Calculated properties

When the reaction HBpin → C6H12BO2* + H* (by C-H scission; HBpin = pinacolborane) on clean (0001) facet of Ru (in-plane cell area 1.01 nm²) is calculated with r²SCAN+rVV10 (remark: other bonds change too), the C–H separation at the saddle point for the bond that breaks is 1.55 angstrom and the TS imaginary frequency (lower bound) is 1030 cm-1.
When substitutional Hg on the Hf site in baddeleyite-type hafnia (μ_tot(q = -1) = 1 μB, μ_tot(q = -2) = 0 μB) is calculated with HISS (remark: such values missed their lab check), the vertical optical emission energy, conduction band to defect, charge -1 before capture is 3.63 eV and the vertical optical ionization energy, electron to the conduction band, initial charge state -2 is 5.68 eV.
We ran transition-state theory on HSE06-D3(BJ)//r²SCAN+rVV10 on the reaction O-H* + Ru(chd)(CO)3 → O-Ru(CO)3(chd·H)* (Ru(chd)(CO)3 = tricarbonyl(1,3-cyclohexadiene)ruthenium) at a full inhibitor layer of acetic acid (bound by AcOH + OH* → C2H3O2* + H2O; 3.4 per nm²), less one molecule per cell, on OH-terminated amorphous SiO₂ (4.1 OH nm⁻²) (A = 1.45 nm², P = 10 Pa) (remark: not checked against measurements; an unconfirmed saddle; one patch of a glass that a learned potential made; the product can fall back, so it assumes a further step that takes 1 s; the slab has a lower form; with estimated vibrations) and found that its log10 of the net rate per site in s⁻¹ at 150 °C, ignoring competing reactions is -17.1, its log10 of the net rate per site in s⁻¹ at 250 °C, ignoring competing reactions is -16.8 and its log10 of the net rate per site in s⁻¹ at 350 °C, ignoring competing reactions is -16.6.
We ran B2GP-PLYP-D3(BJ)//ωB97X-D3(BJ) on the gas-phase ion-pair formation e⁻ + BH2Et → BHEt⁺ + H⁻ + e⁻ (remark: not checked against measurements) and found that its thermochemical reaction threshold ΔE(0 K) is 10.66 eV.